DFT results

monoclinic LiCu3O2 (P2) by MACE-MPA-0+D3(BJ) (machine-learned potential) => Hill shear modulus 11.82 GPa, modulus of elasticity (Hill average) 34.04 GPa, ν (Hill average) 0.440, longitudinal wave speed c_L in a polycrystal 4.656 km/s, transverse elastic wave velocity in the polycrystal 1.526 km/s, Θ_D (elastic) 222.7 K